First-principles data

* hexagonal GeO₂, Ba_{Ge}: r2SCAN (remark: this charge state isn't settled) Ba–O nearest-neighbour bond length for charge +4 2.54 Å, Ba dopant offset from the lattice site at q = +4 1.53 Å, Ba–O nearest-neighbour bond length for charge +2 2.52 Å, Ba dopant offset from the lattice site at q = +2 1.73 Å, Ba–O nearest-neighbour bond length for charge 0 2.56 Å, Ba dopant offset from the lattice site at q = 0 1.33 Å
* tetragonal PbTiO₃ [P4mm, #99], Ba_{Ti}: HSE06 Ba–O nearest-neighbour bond length for charge 0 2.47 Å, Ba dopant offset from the lattice site at q = 0 0.75 Å, Ba–O nearest-neighbour bond length for charge -2 2.34 Å, Ba dopant offset from the lattice site at q = -2 0.32 Å